Computed values

AlN(0001) with every outermost Al singly capped (NH₂:NH₃ = 3:1), after adsorptive uptake of 2.0 HF nm⁻², 1.00 nm² slab cell by r2SCAN+rVV10 (remark: the polar slab has an unscreened field) -> mean Bader charge (added F bonded to 1 Al) -0.90 e, mean F-Al bond length (added F bonded to 1 Al) 1.711 Å
hydroxyl-covered (111) facet of bixbyite-structured Y₂O₃ carrying 3.1 bridged OH groups per square nanometer, after taking up 1.0 HCl per square nanometer, 1.94 nm² slab cell by r2SCAN+rVV10 (remark: a rebuilt layer, which a real surface needn't reach) -> mean Bader charge (added H bonded to 1 O) 0.56 e, mean H-O bond length (added H bonded to 1 O) 0.962 Å
a rearranged form of bare β-Si3N4(0001), after adsorbing 2.7 Cl per nm², 1.50 nm² cell by r2SCAN+rVV10 (remark: a rebuilt layer, which a real surface needn't reach) -> mean Bader charge (added Cl bonded to 1 Si) -0.77 e, mean Cl-Si bond length (added Cl bonded to 1 Si) 2.033 Å
HCl-covered Ge(111):H (one H atop each top-layer Ge atom, 4.8 adsorbed HCl per nm²), 1.25 nm² slab cell by r2SCAN+rVV10 (remark: a rebuilt layer, which a real surface needn't reach) -> mean Bader charge (added Cl bonded to 1 Ge) -0.56 e, mean Cl-Ge bond length (added Cl bonded to 1 Ge) 2.190 Å
bare Au(100) following hydrogen adsorption, 23.8 × 10¹⁴ cm⁻² H added, 1.34 nm² slab cell by r2SCAN+rVV10 (remark: a rebuilt layer, which a real surface needn't reach) -> mean Bader charge (added H bonded to 2 Au) -0.05 e, mean H-Au bond length (added H bonded to 2 Au) 1.756 Å
initially bare NiSi(010), in the setting Pnma, whose b is the shortest axis, after adsorbing 21.3 O per nm², 1.13 nm² cell by r2SCAN+rVV10 (remark: a rebuilt layer, which a real surface needn't reach; the starting surface has a lower form) -> mean Bader charge (added O bonded to 2 Si, with at least one of those over 0.6 Å above it) -1.69 e, mean O-Si bond length (added O bonded to 2 Si, with at least one of those over 0.6 Å above it) 1.631 Å
I-covered Si(100) at 13.5 I atoms/nm², starting from the clean p(2×2) buckled-dimer surface, 1.18 nm² slab cell by r2SCAN+rVV10 (remark: a rebuilt layer, which a real surface needn't reach) -> mean Bader charge (added I bonded to 1 Si) -0.49 e, mean I-Si bond length (added I bonded to 1 Si) 2.476 Å
hydroxylated tetragonal SrTiO₃(001) surface with SrO termination in reconstructed form, carrying OH that bridge two Sr and lattice OH, after 5.0 HF per nm² have adsorbed, 1.21 nm² slab cell by r2SCAN+rVV10 (remark: a rebuilt layer, which a real surface needn't reach) -> mean Bader charge (added F bonded to 2 Sr) -0.84 e, mean F-Sr bond length (added F bonded to 2 Sr) 2.552 Å
bare Ru(0001) following iodine adsorption, 7.9 × 10¹⁴ cm⁻² I added, 0.76 nm² slab cell by r2SCAN+rVV10 -> mean Bader charge (added I bonded to 2 Ru) -0.19 e, mean I-Ru bond length (added I bonded to 2 Ru) 2.719 Å
5.6 HF/nm² adsorbed on hydroxylated monoclinic ZrO₂(001) with an initial bridging-OH coverage of 7.5 nm⁻², 1.07 nm² slab cell by r2SCAN+rVV10 (remark: a lower structure may exist; a rebuilt layer, which a real surface needn't reach) -> mean Bader charge (added F bonded to 1 Zr) -0.77 e, mean F-Zr bond length (added F bonded to 1 Zr) 2.056 Å
bare Al(100) following sulfur adsorption, 12.6 × 10¹⁴ cm⁻² S added, 1.27 nm² slab cell by r2SCAN+rVV10 (remark: a rebuilt layer, which a real surface needn't reach) -> mean Bader charge (added S bonded to 3 Al) -1.59 e, mean S-Al bond length (added S bonded to 3 Al) 2.325 Å
initially bare diamond(100), with symmetric dimers (2×1), after adsorbing 1.0 HCl per nm², 1.01 nm² slab cell by r2SCAN+rVV10 (remark: r2SCAN+rVV10's magnetism here may be an artefact) -> mean Bader charge (added H bonded to 1 C) 0.05 e, mean H-C bond length (added H bonded to 1 C) 1.089 Å